1. ScAsSeTe2 (R-3m, No. 166): rev-vdW-DF2 volume per atom 26.7 A^3/atom
2. SrPb5Te6 (C2/m, No. 12), +3% biaxial strain in the (001) plane: DFT-HSE06 volume per atom 36.1 A^3/atom
3. ordered Ba0.5Sr0.5Al2S4 (C222, No. 21), -2% biaxial strain in the (100) plane: DFT-PBEsol volume per atom 23.2 A^3/atom
4. ZrPd5In (P4/mmm, No. 123): DFT-r2SCAN volume per atom 17.4 A^3/atom
5. Sc6FeAg2 (Amm2): MACE-MPA-0 (machine-learned potential) (remark: doubtful) volume per atom 20.9 A^3/atom
6. NaBiTi2O6 (bismuth sodium titanate) (C2/m, No. 12): DFT-HSE06 volume per atom 15.3 A^3/atom
7. K2NaSbO4 (I-4, No. 82): DFT-PBEsol volume per atom 18.3 A^3/atom
8. Sc5Co4Ga (P4/mmm): DFT-r2SCAN volume per atom 16.3 A^3/atom